[DFT-HSE06] c-In₂O₃, Se substituting for O, charge +1, spin 1/2, about C1 symmetry, nucleus: In with 6 O at 2.16 to 2.22 Å, 3.44 Å from the atom with the most spin (remark: this charge is never the stable one; the isotropic part lacks core polarization): principal ¹¹⁵In hyperfine value (smallest in size) = -53.3 MHz, principal ¹¹⁵In hyperfine value (middle in size) = -54.2 MHz, principal ¹¹⁵In hyperfine value (largest in size) = -57.4 MHz